At the HSE06 ΔSCF on r²SCAN+rVV10 geometries level, a Si atom (in Cl3Si; bonded to 3 Cl, and to Zn of the surface) of the adsorbed product of the step Si2Cl6 → SiCl3* + SiCl3* (SiCl3 = trichlorosilyl) on unfunctionalized (10-10) face of ZnO in the wurtzite structure (coverage 0.75 per nm²) (remark: not checked against measurements; the product may have lower forms) shows a chemical shift ΔEb of the silicon 2p3/2 binding energy relative to silicon bonded to 3 chlorine atoms and to silicon in Si2Cl6 vapour of -1.84 eV. According to TASK on r²SCAN geometries, rhenium-doped R3m InGaZnO4 with a dopant concentration of 1.4×10²¹ cm⁻³ (11.1% of the indium sites) (crystal with Ga and Zn in separate layers, periodic array of neutral dopants, at the undoped r2SCAN lattice, no spin-orbit coupling) (remark: not checked against measurements) has a calculated ε̄_d(maj) − EV of the in-gap Re d level, majority spin of 0.77 eV, a calculated E_min(Re d, majority spin, gap) − E_VBM of 0.60 eV, a calculated E_top(Re d, majority spin, in gap) − E_VBM of 0.87 eV, a filling fraction of the majority-spin Re d state in the bandgap of 100 % and a Re site-projected fraction of the majority-channel Re d-like gap level of 65 %. At the LAK ΔSCF on r²SCAN geometries level, an O atom (neighbours Ga at 1.80 Å (which has 4 O), Ga at 1.81 Å (4 O), Zn at 1.94 Å (4 O); 2.79 Å from the defect) at an O vacancy (charge +2; the missing O was bonded to 2 Ga and 1 Zn; nearest metals Zn at 2.2 Å, Ga at 2.7 Å, Ga at 3.3 Å, Ga at 3.5 Å and Zn at 3.5 Å) in amorphous Ga-Zn-O with Ga:Zn = 2:1 (remark: not checked against measurements; a learned potential made the glass; without the cell's charged background, about 0.2 eV higher per unit of positive charge) shows an O 1s core-level binding energy shift relative to the O average in the defect-free film of 0.39 eV. According to HSE06, the F–Sc complex (F_N–Sc_Ga) in wurtzite GaN (net spin 1 μB at charge +1 and 0 μB at charge 0) (remark: one charge is never the lowest (negative U); it has rearranged away from the named sites) has a trap level Et − Ev (0/+) of 2.43 eV and a trap depth Ec − Et (0/+) of 0.78 eV. According to HISS, an O vacancy near the interface of orthorhombic Hf0.5Zr0.5O2(100) on amorphous SiO2 (1.8 Å into the orthorhombic Hf0.5Zr0.5O2 from interface 1) (remark: one site in one model; shallow levels aren't counted; the defect moves or rebonds away from this site) has a favored charge state at EF = EV of orthorhombic Hf0.5Zr0.5O2 of 2 e and a lowest-formation-energy charge state at the CBM of orthorhombic Hf0.5Zr0.5O2 of -2 e. According to ωB97M-V/C-PCM//B3LYP-D4 with no outer waters and a literature proton hydration energy, the dissociation of aqueous [MoO2(C2HO4)2(H2O)] into H⁺ and [MoO2(C2H2O4)(C2O4)(OH)]⁻ (ligand, in any protonation state: oxalate) (remark: the same calculation in ωB97M-V/SMD missed its lab check) has a −log Ka at 25 °C of -9.0. At the rev-vdW-DF2 level, the CH2CCHC* → CHCCHC* + H* step on a θ-CuAl2(101) slab with mixed Al/Cu termination (remark: not checked against measurements) shows a reaction energy for separately adsorbed reactants and products of 0.65 eV. According to r²SCAN+rVV10 on rev-vdW-DF2 geometries, an ordered monolayer of the thiol C18H38S (R-SH → RS* + ½ H2, R = octadecyl) on Ta(110) (clean surface) (4.35 molecules per nm², 1 per cell) (remark: this kind of calculation missed its lab check; such changes were mostly too negative) has a work function change upon coating of -2.59 eV. At the HISS level, N_O point defect close to the interface of amorphous Al2O3 on amorphous InGa3Zn2O8 (0.7 Å into the amorphous Al2O3 from interface 1, at a site bonded to 3 Al, Fermi level at the VBM of amorphous InGa3Zn2O8, against N2 molecules and O2 molecules) (remark: one site in one model; not checked against measurements) shows a ΔHf (q = 0) of 5.30 eV and a ΔHf (q = -1) of 8.07 eV. At the ωB97M-V/SMD//B3LYP-D4 with 12 explicit outer waters level, the reduction [Ni(NH3)4(H2O)2]³⁺ + e⁻ = [Ni(NH3)4(H2O)2]²⁺ in aqueous solution (remark: the method's mean absolute error on like measurements is 0.19 V) shows a standard reduction potential E° versus the standard hydrogen electrode of 1.77 V. According to rev-vdW-DF2 on r²SCAN+rVV10 geometries, a single chlorine atom on a pristine suspended single-layer 1H-WSe2 membrane (remark: r2SCAN+rVV10 missed the one such barrier measured; bonds of the sheet break open; new bonds form within the sheet; the atom probably desorbs more easily than it passes; partly strain, at r2SCAN+rVV10's lattice constant) has an energy barrier for passing through the sheet from the landing site of 6.47 eV. At the PBEsol ΔSCF on r²SCAN+rVV10 geometries level, a C atom (in C4H12N2Sb; bonded to 3 H and N; 1.1 Å above the adsorbate-free surface's top heavy atom; one of 3 alike) of the adsorbed product of the step O-H* + Sb(NMe2)3 → O-Sb(NMe2)2* + HNMe2 on hydroxylated monoclinic HfO2(-111) surface (2.3 terminal OH/nm², 2.3 bridging OH/nm²) (coverage 0.76 per nm²) (remark: not checked against measurements; the product may have lower forms; less sure, as electrons probably drifted into a level that the hole pulls down) shows a core-level C 1s binding-energy shift (relative to C bonded to 3 H and N in gaseous Sb(NMe2)3) of -0.20 eV. According to HISS, a Ga vacancy near the GaN(0001)/Al2SiO5 interface (6.1 Å into the GaN from interface 1, the Ga face, (0001), of GaN against Al2SiO5, at a site bonded to 4 N) (remark: one site in one model; the defect moves or rebonds away from this site; not converged with the cell's size; the same calculation in HSE06 missed its lab check) has a +3/+2 CTL relative to the GaN VBM of 1.23 eV. At the DD-PBE0 on HSE06 geometries level, the Hf–Y complex (Hf_La–Y_La) in A-La2O3 (charge 0, spin 1/2, about C1 symmetry, nucleus: Y with 5 O at 2.22 to 2.43 Å, part of the defect, 3.58 Å from the atom with the most spin) (remark: the isotropic part lacks core polarization) shows a ⁸⁹Y isotropic hyperfine coupling constant of -0.41 MHz and an axial component b of the ⁸⁹Y hyperfine tensor (where A∥ = a + 2b) of -1.24 MHz. At the r²SCAN on r²SCAN+rVV10 geometries level, one Cl2 molecule in organosilicate glass (SiCOH) with one methyl group to each Si (modelled as Si22C22O33H66) (at one cell's lowest site, centred 2.36 Å from the nearest atom of the undisturbed glass, closest contact Cl to H 2.66 Å) (remark: not checked against measurements; the glass is a bond-switching model; for the intact gas, which may also react with the glass) shows a binding energy of the dissolved species in the host (free gas as zero, negative if bound) of -0.13 eV. At the RPBE ΔSCF on r²SCAN+rVV10 geometries level, a Co atom (bonded to 7 C, and to 2 Co of the surface) of intact adsorbed CoCp(CO)2 on adsorbate-free Co (0001) facet (coverage 1.19 per nm²) (remark: its lab check passed, but had no case like this; its calibration, in a metal, may not carry over; less sure for a transition metal in a compound) shows a Co 2p3/2 binding energy (referenced to the Fermi level, calibrated to one measured line) of 779.11 eV. According to DD-RSH-CAM, a Ga atom occupying a Mg lattice site in MgZnSe2 in #115 (an ordered alloy) has a nearest-neighbor Ga-Se distance (charge state -1) of 2.58 angstrom and a Δr(Ga) from the lattice site, q = -1 of 1.56 angstrom. At the ωB97M-V/SMD//B3LYP-D4 level, the intermediate of water-mediated In-As bond cleavage in In(OH)2(H2O)-AsH2 (InAs cluster model) in aqueous solution (1 further explicit water, in pure water, hydrolysis; at this point: with the bond whole and no new group other than water on the metal) shows a bond order (Wiberg) of the In–As linkage to the departing fragment of 0.46, an intrinsic atomic orbital (IAO) charge on the In center of 1.48 e and an IAO charge on the leaving As of 0.28 e. At the r²SCAN+rVV10 + harmonic transition-state theory on rescaled rev-vdW-DF2 geometries and vibrations level, N migration toward the interior of NiSi at its Ni/Si-terminated (010) facet (axes b < a < c, the most weakly bound atom of an adsorbed layer of 10.4 N atoms/nm² (6 per cell), with the others left on the surface, from its most stable site on the surface to that up to 2.15 Å deep) (remark: not checked against measurements; a lower route may have been missed; the saddle leads to a state with a displaced host atom) shows a decimal logarithm of the rate constant k in reciprocal seconds at 200 °C of -5.2, a decimal logarithm of the rate constant k in reciprocal seconds at 300 °C of -2.0 and a decimal logarithm of the rate constant k in reciprocal seconds at 400 °C of 0.2. According to HSE06 on r²SCAN geometries, interstitial He at the core of the 90° Shockley partial dislocation with Si core atoms in SiC in #216 (Burgers vector 1/6⟨112⟩, line along ⟨110⟩, glide plane (111), core structure: glide set, with the double-period reconstruction, one defect per 12.3 Å of line) (remark: the same calculation in r2SCAN missed its lab check in Si) has a binding energy to the dislocation (positive = attractive) at a Fermi level 0.64 eV above the VBM of 1.12 eV and a binding energy to the dislocation (positive = attractive) at a Fermi level 2.23 eV above the VBM of 1.12 eV. At the r²SCAN+rVV10 level, HfO2 in the antipolar Pbca phase with Sr substituting on 3.12% of cation sites and O-site vacancies on 1.56% (compensating) plus 1.56% (uncompensated) of O sites (stress-free, one quasi-random Hf31SrO62 cell) shows a volume per cation of 33.16 Å³. At the r²SCAN level, a Ge atom occupying a N lattice site in TaN in #189 (remark: not checked against measurements; may not be converged with the cell's size) shows a dissolution energy of Ge with bulk Ge and N2 as reference states of 7.31 eV. According to r²SCAN-D4//ωB97X-D3(BJ), gaseous Co(CH3N(CH3)NH)Cl has an energy of the doublet relative to the quartet of 6.7 kJ mol⁻¹. At the RPBE//rev-vdW-DF2 level, CH3CH2I* → CH3CHI* + H* on Ru(0001) at a DMBD precoverage of 1.3 nm⁻² (1.59 nm² cell, dmbd: 2,3-dimethylbutadiene) (remark: only an estimate, as no saddle converged; the clean surface's cell may differ in width; the clean surface's value is doubtful; further bonds break past the saddle; the top lies below the separated reactants or products) shows an ETS(covered) − ETS(clean), both relative to the gas phase of 0.84 eV.